{"formula": "gas-phase reaction HfI(NMe2)3 → HfI(NMe2)2 + NMe2", "xc": "a collision-limit estimate on r2SCAN-D4//PBE0-D3(BJ)", "remark": "not checked against measurements", "upper-limit estimate of log10(k∞ / s⁻¹) at T = 200 °C": -21.5, "upper-limit estimate of log10(k∞ / s⁻¹) at T = 300 °C": -14.2, "upper-limit estimate of log10(k∞ / s⁻¹) at T = 400 °C": -9.0}
{"formula": "the gas-phase reaction VEt4 + NH3 → VEt3(NH2) + C2H6", "xc": "ωB97M-V//PBE0-D3(BJ) in PySCF", "remark": "not checked against measurements", "enthalpy of reaction at 298 K [kJ mol⁻¹]": -108.7}